1. matlockite (PbFCl) [P4/nmm], at 2 GPa: GGA-PBE average electron effective mass 0.41 mₑ
2. RePtNiGa [F$\bar{4}$3m], on the lattice of MnPtNiGa: GGA-PBE nearest-neighbor distance averaged over all atoms 2.616 angstrom, mean distance d$_{avg}$ of the 8 nearest atoms from the Re site 2.616 angstrom